We ran DFT (PBEsol) on MgZnO2 [R3m] (+0.8% biaxial strain in the (0001) plane) and found that its lattice strain perpendicular to the (0001) planes is -0.598 %.

We ran PBE+SOC on CsTlH2 [R-3m] (remark: doubtful: it includes the strain energy of another functional's geometry) and found that its formation energy from the elements is 0.1 eV atom⁻¹.

When RhSn [P6_3/mmc, No. 194] (on the lattice of PtSn) is calculated with DFT (r2SCAN), the total density of states (TDOS) at E_F is 0.442 states/eV per atom and the average Fermi velocity is 6.985 10⁵ m/s.

We ran DFT (PBEsol) on ordered Hf0.5Ti0.5NbN2 [P2/m, No. 10] and found that its DOS within ~0.2 eV of E_F is 0.391 states/eV per atom.